Relaxed structures from a DFT study of HBr adsorbed on bare Au(111)

They can include metastable forms and reference structures, such as a clean host or a free molecule. Learned potentials proposed many of the starting structures, and made any amorphous part.

A slab (Au64BrH), relaxed in r2SCAN+rVV10 with the first 32 atoms held:
66
Lattice="11.5975 0 0 -5.7987 10.0437 0 0 0 24" pbc="T T F"
Au 0 1.674 5
Au 2.899 1.674 5
Au 5.799 1.674 5
Au 8.698 1.674 5
Au -1.45 4.185 5
Au 1.45 4.185 5
Au 4.349 4.185 5
Au 7.248 4.185 5
Au -2.899 6.696 5
Au 0 6.696 5
Au 2.899 6.696 5
Au 5.799 6.696 5
Au -4.349 9.207 5
Au -1.45 9.207 5
Au 1.45 9.207 5
Au 4.349 9.207 5
Au 1.45 0.837 7.367
Au 4.349 0.837 7.367
Au 7.248 0.837 7.367
Au 10.148 0.837 7.367
Au 0 3.348 7.367
Au 2.899 3.348 7.367
Au 5.799 3.348 7.367
Au 8.698 3.348 7.367
Au -1.45 5.859 7.367
Au 1.45 5.859 7.367
Au 4.349 5.859 7.367
Au 7.248 5.859 7.367
Au -2.899 8.37 7.367
Au 0 8.37 7.367
Au 2.899 8.37 7.367
Au 5.799 8.37 7.367
Au 2.842 0.033 9.714
Au 5.741 0.033 9.717
Au 8.644 0.033 9.715
Au 11.542 0.032 9.718
Au 1.394 2.542 9.718
Au 4.292 2.543 9.719
Au 7.191 2.543 9.719
Au 10.092 2.541 9.717
Au -0.057 5.053 9.719
Au 2.843 5.053 9.717
Au 5.742 5.054 9.718
Au 8.642 5.053 9.717
Au -1.505 7.568 9.724
Au 1.392 7.565 9.721
Au 4.293 7.564 9.716
Au 7.191 7.567 9.716
Au -0.082 1.719 12.104
Au 2.815 1.724 12.107
Au 5.719 1.725 12.107
Au 8.619 1.72 12.103
Au -1.534 4.226 12.101
Au 1.372 4.225 12.104
Au 4.268 4.232 12.104
Au 7.164 4.23 12.103
Au -2.99 6.736 12.092
Au -0.073 6.725 12.097
Au 2.824 6.741 12.103
Au 5.715 6.743 12.105
Au -4.43 9.253 12.104
Au -1.536 9.27 12.111
Au 1.374 9.258 12.092
Au 4.27 9.253 12.103
H -1.191 8.621 14.145
Br -0.753 7.764 15.253

A slab (Au64BrH), relaxed in r2SCAN+rVV10 with the first 32 atoms held:
66
Lattice="11.5975 0 0 -5.7987 10.0437 0 0 0 24" pbc="T T F"
Au 0 1.674 5
Au 2.899 1.674 5
Au 5.799 1.674 5
Au 8.698 1.674 5
Au -1.45 4.185 5
Au 1.45 4.185 5
Au 4.349 4.185 5
Au 7.248 4.185 5
Au -2.899 6.696 5
Au 0 6.696 5
Au 2.899 6.696 5
Au 5.799 6.696 5
Au -4.349 9.207 5
Au -1.45 9.207 5
Au 1.45 9.207 5
Au 4.349 9.207 5
Au 1.45 0.837 7.367
Au 4.349 0.837 7.367
Au 7.248 0.837 7.367
Au 10.148 0.837 7.367
Au 0 3.348 7.367
Au 2.899 3.348 7.367
Au 5.799 3.348 7.367
Au 8.698 3.348 7.367
Au -1.45 5.859 7.367
Au 1.45 5.859 7.367
Au 4.349 5.859 7.367
Au 7.248 5.859 7.367
Au -2.899 8.37 7.367
Au 0 8.37 7.367
Au 2.899 8.37 7.367
Au 5.799 8.37 7.367
Au 2.843 0.033 9.717
Au 5.743 0.033 9.718
Au 8.641 0.034 9.717
Au 11.541 0.034 9.718
Au 1.393 2.544 9.719
Au 4.294 2.542 9.716
Au 7.192 2.541 9.714
Au 10.09 2.545 9.719
Au -0.058 5.055 9.718
Au 2.842 5.056 9.717
Au 5.745 5.055 9.724
Au 8.641 5.054 9.717
Au -1.504 7.567 9.714
Au 1.392 7.567 9.716
Au 4.291 7.566 9.72
Au 7.191 7.564 9.721
Au -0.082 1.724 12.103
Au 2.816 1.722 12.103
Au 5.716 1.72 12.105
Au 8.617 1.718 12.108
Au -1.529 4.234 12.107
Au 1.364 4.234 12.104
Au 4.258 4.229 12.09
Au 7.178 4.218 12.109
Au -2.974 6.747 12.094
Au -0.081 6.745 12.105
Au 2.811 6.745 12.103
Au 5.707 6.763 12.096
Au -4.429 9.262 12.101
Au -1.531 9.256 12.102
Au 1.366 9.255 12.104
Au 4.263 9.263 12.105
H 6.772 4.843 14.14
Br 6.268 5.665 15.247

A slab (Au64BrH), relaxed in r2SCAN+rVV10 with the first 32 atoms held:
66
Lattice="11.5975 0 0 -5.7987 10.0437 0 0 0 24" pbc="T T F"
Au 0 1.674 5
Au 2.899 1.674 5
Au 5.799 1.674 5
Au 8.698 1.674 5
Au -1.45 4.185 5
Au 1.45 4.185 5
Au 4.349 4.185 5
Au 7.248 4.185 5
Au -2.899 6.696 5
Au 0 6.696 5
Au 2.899 6.696 5
Au 5.799 6.696 5
Au -4.349 9.207 5
Au -1.45 9.207 5
Au 1.45 9.207 5
Au 4.349 9.207 5
Au 1.45 0.837 7.367
Au 4.349 0.837 7.367
Au 7.248 0.837 7.367
Au 10.148 0.837 7.367
Au 0 3.348 7.367
Au 2.899 3.348 7.367
Au 5.799 3.348 7.367
Au 8.698 3.348 7.367
Au -1.45 5.859 7.367
Au 1.45 5.859 7.367
Au 4.349 5.859 7.367
Au 7.248 5.859 7.367
Au -2.899 8.37 7.367
Au 0 8.37 7.367
Au 2.899 8.37 7.367
Au 5.799 8.37 7.367
Au 2.841 0.033 9.716
Au 5.74 0.033 9.717
Au 8.644 0.032 9.716
Au 11.541 0.032 9.718
Au 1.393 2.541 9.714
Au 4.291 2.545 9.718
Au 7.191 2.543 9.719
Au 10.091 2.543 9.717
Au -0.056 5.056 9.721
Au 2.843 5.056 9.717
Au 5.741 5.055 9.719
Au 8.64 5.054 9.718
Au -1.507 7.567 9.72
Au 1.395 7.563 9.724
Au 4.295 7.567 9.714
Au 7.19 7.565 9.717
Au -0.083 1.72 12.102
Au 2.816 1.72 12.105
Au 5.713 1.724 12.104
Au 8.615 1.722 12.103
Au -1.538 4.226 12.101
Au 1.368 4.225 12.094
Au 4.267 4.229 12.108
Au 7.163 4.231 12.103
Au -2.991 6.743 12.105
Au -0.105 6.742 12.097
Au 2.836 6.74 12.109
Au 5.72 6.745 12.108
Au -4.433 9.256 12.105
Au -1.537 9.259 12.103
Au 1.367 9.264 12.09
Au 4.267 9.255 12.105
H 2.092 6.785 14.136
Br 1.123 6.823 15.239

A slab (Au64BrH), relaxed in rev-vdW-DF2 with the first 32 atoms held:
66
Lattice="11.688 0 0 -5.844 10.1221 0 0 0 24.1872" pbc="T T F"
Au 0 1.687 5.039
Au 2.922 1.687 5.039
Au 5.844 1.687 5.039
Au 8.766 1.687 5.039
Au -1.461 4.218 5.039
Au 1.461 4.218 5.039
Au 4.383 4.218 5.039
Au 7.305 4.218 5.039
Au -2.922 6.748 5.039
Au 0 6.748 5.039
Au 2.922 6.748 5.039
Au 5.844 6.748 5.039
Au -4.383 9.279 5.039
Au -1.461 9.279 5.039
Au 1.461 9.279 5.039
Au 4.383 9.279 5.039
Au 1.461 0.844 7.424
Au 4.383 0.844 7.424
Au 7.304 0.844 7.424
Au 10.227 0.844 7.424
Au 0 3.374 7.424
Au 2.922 3.374 7.424
Au 5.844 3.374 7.424
Au 8.766 3.374 7.424
Au -1.461 5.905 7.424
Au 1.461 5.905 7.424
Au 4.383 5.905 7.424
Au 7.304 5.905 7.424
Au -2.922 8.435 7.424
Au 0 8.435 7.424
Au 2.922 8.435 7.424
Au 5.844 8.435 7.424
Au 2.867 0.033 9.793
Au 5.789 0.034 9.794
Au 8.711 0.033 9.794
Au 11.632 0.032 9.794
Au 1.405 2.562 9.792
Au 4.328 2.564 9.794
Au 7.25 2.562 9.795
Au 10.171 2.56 9.79
Au -0.058 5.094 9.797
Au 2.867 5.095 9.792
Au 5.789 5.094 9.794
Au 8.712 5.092 9.792
Au -1.515 7.623 9.796
Au 1.406 7.624 9.795
Au 4.328 7.625 9.792
Au 7.248 7.625 9.79
Au -0.079 1.732 12.196
Au 2.843 1.734 12.197
Au 5.763 1.735 12.197
Au 8.684 1.73 12.201
Au -1.549 4.251 12.2
Au 1.389 4.262 12.185
Au 4.305 4.265 12.197
Au 7.222 4.264 12.197
Au -3.007 6.797 12.185
Au -0.073 6.809 12.193
Au 2.847 6.796 12.195
Au 5.764 6.796 12.197
Au -4.463 9.326 12.195
Au -1.542 9.331 12.195
Au 1.383 9.33 12.197
Au 4.304 9.325 12.197
H -1.219 4.85 14.289
Br -0.723 5.622 15.446

A slab (Au64BrH), relaxed in vdW-DF2 with the first 32 atoms held:
66
Lattice="12.3119 0 0 -6.1559 10.6624 0 0 0 25.4784" pbc="T T F"
Au 0 1.777 5.308
Au 3.078 1.777 5.308
Au 6.156 1.777 5.308
Au 9.234 1.777 5.308
Au -1.539 4.443 5.308
Au 1.539 4.443 5.308
Au 4.617 4.443 5.308
Au 7.694 4.443 5.308
Au -3.078 7.109 5.308
Au 0 7.109 5.308
Au 3.078 7.109 5.308
Au 6.156 7.109 5.308
Au -4.617 9.774 5.308
Au -1.539 9.774 5.308
Au 1.539 9.774 5.308
Au 4.617 9.774 5.308
Au 1.539 0.889 7.821
Au 4.617 0.889 7.821
Au 7.694 0.889 7.821
Au 10.773 0.889 7.821
Au 0 3.554 7.821
Au 3.078 3.554 7.821
Au 6.156 3.554 7.821
Au 9.234 3.554 7.821
Au -1.539 6.22 7.821
Au 1.539 6.22 7.821
Au 4.617 6.22 7.821
Au 7.694 6.22 7.821
Au -3.078 8.886 7.821
Au 0 8.886 7.821
Au 3.078 8.886 7.821
Au 6.156 8.886 7.821
Au 3.019 0.034 10.312
Au 6.096 0.035 10.312
Au 9.174 0.034 10.312
Au 12.252 0.033 10.312
Au 1.479 2.699 10.312
Au 4.557 2.7 10.312
Au 7.636 2.699 10.313
Au 10.713 2.697 10.309
Au -0.06 5.365 10.311
Au 3.02 5.366 10.311
Au 6.096 5.365 10.312
Au 9.174 5.365 10.31
Au -1.599 8.031 10.311
Au 1.481 8.032 10.31
Au 4.557 8.031 10.312
Au 7.633 8.032 10.311
Au -0.092 1.825 12.861
Au 2.986 1.828 12.864
Au 6.062 1.829 12.863
Au 9.139 1.824 12.864
Au -1.634 4.487 12.862
Au 1.453 4.495 12.856
Au 4.525 4.494 12.864
Au 7.598 4.495 12.861
Au -3.173 7.164 12.856
Au -0.088 7.167 12.853
Au 2.987 7.16 12.864
Au 6.063 7.16 12.864
Au -4.71 9.826 12.864
Au -1.633 9.828 12.863
Au 1.447 9.827 12.863
Au 4.524 9.824 12.864
H -1.523 4.683 15.188
Br -1.388 4.908 16.628
